DFT results

[HSE06 on r2SCAN+rVV10 geometries] unsupported 8-cation-layer (101) slab cleaved from ferroelectric o-ZrO₂ (Pca21), polar axis c, at -1.5% biaxial strain, bare (remark: not checked against measurements): energy of the equally strained crystal that it was cut from relative to the bulk monoclinic (P21/c) phase without strain = 78.8 meV per cation
[LDA on r2SCAN+rVV10 geometries] unsupported 8-cation-layer (011) slab cleaved from ferroelectric o-Hf₀.₅Zr₀.₅O₂ (Pca21), polar axis c, Hf and Zr in alternate planes, at -3% biaxial strain, bare (remark: not checked against measurements): energy of the equally strained crystal that it was cut from relative to the bulk monoclinic (P21/c) phase without strain = 75.0 meV per cation